DFT results

intermetallic Ta₂Co (I4/mcm, No. 140), uniaxial strain ε = -1.6% along [001] / r2SCAN (remark: doubtful: the average over energy may be far from the value at the Fermi level itself, and can even change the other way) / DOS near EF (about ±0.2 eV): 0.809 states/eV per atom